* Nb3Fe7CoAl (P3m1), neutral Co-on-Fe antisite defect (Co(Fe)) (next to 6 Fe), 36-atom cell: r2SCAN (remark: not the ground state) mean outward shift of the defect site's first shell of neighbours -0.013 Å, largest shift of a host atom 0.014 Å
* CaRhP (0 0 1) surface (P2_13), 6.1 Å film: HSE06 calculated band gap 0.00 eV